We ran DD-RSH-CAM on KLu<sub>2</sub>NbO<sub>6</sub> (potassium lutetium niobium oxide) (C2/m) and found that its calculated E<sub>g</sub>^dir is 6.759 eV.
We ran r2SCAN+SOC on Ti2TaPd3Ge3 (Amm2) and found that its DOS within ~0.2 eV of E<sub>F</sub> is 0.464 states/eV per atom.
When K<sub>4</sub>ZnSb<sub>2</sub> (potassium zinc antimonide) (R-3m) ((10-10) in-plane biaxial strain of -1%) is calculated with DFT-HSE06, the lowest zone-center optical phonon frequency (negative if imaginary) is 24.20 1/cm.
When GaAl5SbAs5 (P3m1) (-4.5% biaxial strain in the (0001) plane, other dimensions held) is calculated with SevenNet-0 (machine-learned potential) (remark: without LO-TO splitting), the top zone-centre optical mode is 378 1/cm.
We ran DFT-r2SCAN on CaH<sub>4</sub>Mg<sub>3</sub>N<sub>4</sub> (P2) (remark: without LO-TO splitting) and found that its top zone-centre optical mode is 3266 1/cm.
When LaY<sub>2</sub>Cu intermetallic (P4/mmm) is calculated with DFT-r2SCAN, the DOS within ~0.2 eV of E<sub>F</sub> is 1.231 states/eV per atom, the Fermi-surface average of v<sub>F</sub> is 3.050 10⁵ m/s, the direction-averaged ω<sub>p</sub> is 4.047 eV, the free-carrier plasma energy in the ab plane is 4.532 eV, the Drude plasma frequency for light polarized along c is 2.838 eV and the mean ρ<sub>0</sub> × λ over crystal directions is 12.32 10⁻¹⁶ Ω m².
We ran PET-OMAD-S (machine-learned potential) on CaZnO<sub>2</sub> (calcium zinc oxide) (P4/mmm) (remark: doubtful: the cell and its end members may not have kept one structure) and found that its energy relative to the composition-weighted average of CaO and ZnO in their Fm-3m forms is 92.91 meV/atom.
When ILa<sub>3</sub>O<sub>4</sub> (P4/mmm) is calculated with DD-PBE0+SOC, the calculated electronic band gap is 4.59 eV.
We ran DFT-PBEsol on Sc<sub>2</sub>AgGa<sub>3</sub> intermetallic (Pmm2) (at 4 GPa) and found that its volume is 16.9 Å^3/atom.
We ran PBEsol+DMFT on lithium niobite (LiNbO<sub>2</sub>) (+2% equibiaxial strain in (10-10), other strain components zero) and found that its maximum PM-phase persistent d-shell moment is 0.046 μ_B and its largest instantaneous d-shell magnetic moment is 1.513 μ_B.
When Heusler Co<sub>2</sub>MnSn (+3% strain along [110], no Poisson relaxation) is calculated with OFR2, the calculated electronic band gap is 0.00 eV.
When AuAlSe2 (I-42d) is calculated with DFT-r2SCAN, the enthalpy of formation is -0.56 eV/atom.
We ran MACE-MPA-0 (machine-learned potential) on BaHBrCl (Pm) (+0.5% biaxial strain in the (001) plane) and found that its elastic strain energy is 0.179 meV/atom and its mean in-plane stress (negative in compression) is 0.188 GPa.
We ran optB88-vdW on PbS<sub>2</sub>Se<sub>2</sub>Sn<sub>2</sub>Zn (P2/m) (remark: doubtful: the cell and its end members may not have kept one structure) and found that its energy relative to the composition-weighted average of PbSnSSe and ZnSnSSe in their P2/m forms is 48.61 meV/atom.
We ran DD-PBE0 on Cs6OSe2 (P-3m1) and found that its calculated electronic band gap is 3.48 eV.
In experiments on unstrained MnSi (P213), the saturation moment per atom is 0.2 μB (magnetization measurement). When B20 MnSi (P2<sub>1</sub>3) ((001) in-plane biaxial strain of +2.25%) is calculated with DFT-HSE06, the magnetization M is 1.36 Bohr magnetons per atom.